DFT results

* Ag2CdPbTe4 (space group I-42m, No. 121): HSEsol elastic stiffness constant C33 54.34 GPa, elastic stiffness constant C44 19.64 GPa, Poisson's ratio (Voigt–Reuss–Hill average) 0.357, polycrystalline longitudinal sound velocity 3.097 km/s, S-wave velocity of the polycrystalline material 1.458 km/s, elastic-constant Debye temperature T_D 151.7 K
* BaAuGe3 (space group I4mm, No. 107): GGA-PBEsol elastic stiffness constant C33 113.3 GPa, elastic stiffness constant C44 46.68 GPa, directionally averaged bare plasma frequency 4.902 eV, intraband plasma energy for polarisation parallel to the basal plane 5.735 eV, Drude ħω_p (c-axis component) 2.515 eV, mean ρ_0 × λ over crystal directions 19.71 10⁻¹⁶ Ω m²
* P2Se3 (space group P-3m1, No. 164): rVV10 elastic stiffness constant C33 51.96 GPa, elastic stiffness constant C44 9.32 GPa, Poisson's ratio (Voigt–Reuss–Hill average) 0.283
* KLiTe (space group P-6m2, No. 187): WC elastic stiffness constant C33 29.02 GPa, elastic stiffness constant C44 9.00 GPa, Poisson's ratio (Voigt–Reuss–Hill average) 0.230, polycrystalline longitudinal sound velocity 3.404 km/s, S-wave velocity of the polycrystalline material 2.016 km/s, elastic-constant Debye temperature T_D 210.9 K
* Ni2GaSi (space group P63/mmc): GGA-PBEsol elastic stiffness constant C33 326.7 GPa, elastic stiffness constant C44 6.15 GPa, Poisson's ratio (Voigt–Reuss–Hill average) 0.407
* SrThI6 (space group R-3, No. 148): GGA-PBEsol elastic stiffness constant C33 18.43 GPa, elastic stiffness constant C44 7.87 GPa, Poisson's ratio (Voigt–Reuss–Hill average) 0.286, polycrystalline longitudinal sound velocity 1.944 km/s, S-wave velocity of the polycrystalline material 1.064 km/s, elastic-constant Debye temperature T_D 99.36 K
* Fr2MoOCl5 (space group I4mm, No. 107): HISS elastic stiffness constant C33 16.60 GPa, elastic stiffness constant C44 5.93 GPa, highest spin moment of any atom 0.495 Bohr magnetons, Poisson's ratio (Voigt–Reuss–Hill average) 0.279, polycrystalline longitudinal sound velocity 1.946 km/s, S-wave velocity of the polycrystalline material 1.077 km/s
* Pb4CdSe5 (space group R-3m, No. 166): GGA-PBEsol elastic stiffness constant C33 79.59 GPa, elastic stiffness constant C44 33.70 GPa, Poisson's ratio (Voigt–Reuss–Hill average) 0.312, polycrystalline longitudinal sound velocity 3.305 km/s, S-wave velocity of the polycrystalline material 1.726 km/s, elastic-constant Debye temperature T_D 191.5 K
* CsLiS (space group P4/nmm, No. 129): GGA-PBEsol elastic stiffness constant C33 26.05 GPa, elastic stiffness constant C44 15.03 GPa, Poisson's ratio (Voigt–Reuss–Hill average) 0.223, polycrystalline longitudinal sound velocity 3.343 km/s, S-wave velocity of the polycrystalline material 1.995 km/s, elastic-constant Debye temperature T_D 225.1 K
* Ba2TeCl2 (space group P-3m1, No. 164): LDA elastic stiffness constant C33 55.42 GPa, elastic stiffness constant C44 21.67 GPa, Poisson's ratio (Voigt–Reuss–Hill average) 0.336, polycrystalline longitudinal sound velocity 3.690 km/s, S-wave velocity of the polycrystalline material 1.833 km/s, elastic-constant Debye temperature T_D 189.5 K
* YCuSi (space group P4/nmm, No. 129): HSE elastic stiffness constant C33 158.4 GPa, elastic stiffness constant C44 67.91 GPa, Poisson's ratio (Voigt–Reuss–Hill average) 0.233, polycrystalline longitudinal sound velocity 5.759 km/s, S-wave velocity of the polycrystalline material 3.399 km/s, elastic-constant Debye temperature T_D 423.8 K
* Zr6BSi2 (space group P-62m, No. 189): GGA-PBEsol elastic stiffness constant C33 220.1 GPa, elastic stiffness constant C44 81.19 GPa, Poisson's ratio (Voigt–Reuss–Hill average) 0.272, polycrystalline longitudinal sound velocity 6.110 km/s, S-wave velocity of the polycrystalline material 3.419 km/s, elastic-constant Debye temperature T_D 431.1 K
* SrScSb (space group I4/mmm): GGA-PBEsol elastic stiffness constant C33 89.41 GPa, elastic stiffness constant C44 24.39 GPa, Poisson's ratio (Voigt–Reuss–Hill average) 0.252, polycrystalline longitudinal sound velocity 4.195 km/s, S-wave velocity of the polycrystalline material 2.416 km/s, elastic-constant Debye temperature T_D 259.3 K
* NbPtSi (space group P63mc): GGA-PBEsol elastic stiffness constant C33 201.9 GPa, elastic stiffness constant C44 76.22 GPa, directionally averaged bare plasma frequency 3.538 eV, intraband plasma energy for polarisation parallel to the basal plane 3.671 eV, Drude ħω_p (c-axis component) 3.256 eV, mean ρ_0 × λ over crystal directions 13.76 10⁻¹⁶ Ω m²
* CoPt2NiSi2 (space group R3m, No. 160): GGA-PBEsol elastic stiffness constant C33 213.5 GPa, elastic stiffness constant C44 89.86 GPa, Poisson's ratio (Voigt–Reuss–Hill average) 0.347, polycrystalline longitudinal sound velocity 5.120 km/s, S-wave velocity of the polycrystalline material 2.481 km/s, elastic-constant Debye temperature T_D 349.0 K
* Ti2N2O (space group I4/mmm): GGA-PBEsol elastic stiffness constant C33 253.5 GPa, elastic stiffness constant C44 27.98 GPa, Poisson's ratio (Voigt–Reuss–Hill average) 0.389
* TiSi4C5 (space group P3m1, No. 156): GGA-PBEsol elastic stiffness constant C33 436.0 GPa, elastic stiffness constant C44 51.48 GPa, Poisson's ratio (Voigt–Reuss–Hill average) 0.288, polycrystalline longitudinal sound velocity 10.11 km/s, S-wave velocity of the polycrystalline material 5.520 km/s, elastic-constant Debye temperature T_D 828.4 K
* ZrCuGeSi (space group P4/nmm, No. 129): GGA-PBEsol elastic stiffness constant C33 197.9 GPa, elastic stiffness constant C44 109.0 GPa, Poisson's ratio (Voigt–Reuss–Hill average) 0.231, polycrystalline longitudinal sound velocity 6.108 km/s, S-wave velocity of the polycrystalline material 3.615 km/s, elastic-constant Debye temperature T_D 476.8 K
* Pd3Al (space group I4/mcm): HSE elastic stiffness constant C33 251.9 GPa, elastic stiffness constant C44 61.24 GPa, Poisson's ratio (Voigt–Reuss–Hill average) 0.352, polycrystalline longitudinal sound velocity 4.940 km/s, S-wave velocity of the polycrystalline material 2.362 km/s, elastic-constant Debye temperature T_D 323.8 K
* Hf3ZrCl8 (space group R3m, No. 160): rVV10 elastic stiffness constant C33 44.43 GPa, elastic stiffness constant C44 8.55 GPa, highest Γ-point phonon frequency of the simulation cell 313.0 cm^-1, mixing energy relative to ZrCl2 and HfCl2 in the R3m structure 0.078 meV atom⁻¹, Poisson's ratio (Voigt–Reuss–Hill average) 0.257
* BaTiN2 (space group P4/nmm): GGA-PBEsol elastic stiffness constant C33 139.4 GPa, elastic stiffness constant C44 35.08 GPa, Poisson's ratio (Voigt–Reuss–Hill average) 0.314, polycrystalline longitudinal sound velocity 5.601 km/s, S-wave velocity of the polycrystalline material 2.914 km/s, elastic-constant Debye temperature T_D 389.0 K
* SrIr2In2 (space group I4/mmm): GGA-PBEsol elastic stiffness constant C33 176.4 GPa, elastic stiffness constant C44 33.81 GPa, directionally averaged bare plasma frequency 4.323 eV, intraband plasma energy for polarisation parallel to the basal plane 4.046 eV, Drude ħω_p (c-axis component) 4.828 eV, mean ρ_0 × λ over crystal directions 17.04 10⁻¹⁶ Ω m²
* SrAuCuSi2 (space group I-4m2, No. 119): GGA-PBEsol elastic stiffness constant C33 177.3 GPa, elastic stiffness constant C44 62.64 GPa, directionally averaged bare plasma frequency 5.517 eV, intraband plasma energy for polarisation parallel to the basal plane 5.202 eV, Drude ħω_p (c-axis component) 6.098 eV, mean ρ_0 × λ over crystal directions 13.50 10⁻¹⁶ Ω m²
* LuRhAu2 (space group P4/mmm, No. 123): GGA-PBEsol elastic stiffness constant C33 226.1 GPa, elastic stiffness constant C44 92.83 GPa, Poisson's ratio (Voigt–Reuss–Hill average) 0.338, polycrystalline longitudinal sound velocity 3.861 km/s, S-wave velocity of the polycrystalline material 1.912 km/s, elastic-constant Debye temperature T_D 248.2 K